First-principles data

scalar-relativistic r²SCAN predicts that an isolated neutral Ga–Hg atom pair (lowest electronic state found, head-on collision, by centre-of-mass energy) (remark: not checked against measurements) has a distance of closest approach r0 at E = 1 eV of 2.098 Å, a distance of closest approach r0 at E = 3 eV of 1.919 Å, a distance of closest approach r0 at E = 10 eV of 1.673 Å, a distance of closest approach r0 at E = 30 eV of 1.429 Å, a distance of closest approach r0 at E = 100 eV of 1.159 Å and a distance of closest approach r0 at E = 300 eV of 0.918 Å.